Simulation summary

With r2SCAN+rVV10, we obtain for a neutral Al atom on In's site in clean InAs(110) (1.57 nm² cell) (remark: this method missed its lab check) a surface segregation energy referenced to layer 6, negative if favored of 0.28 eV, a ΔE$_{seg}$ from layer 6 to layer 2, negative when the atom prefers layer 2 of -0.01 eV, a total-energy difference E$_{3rd}$ layer − E$_{6th}$ layer of 0.00 eV and a layer-6-to-layer-4 segregation energy, negative values favour segregation of 0.00 eV.